Simulation summary

Formula	Symmetry	Functional	Electronic contribution to the dielectric constant	Ionic contribution to the dielectric constant	Refractive index	Linear birefringence	sub-gap reflectivity R	αe [Å³ per formula unit]
TiNa2O3	No. 15	r²SCAN	3.06	6.45	1.75	0.258	0.074	7.72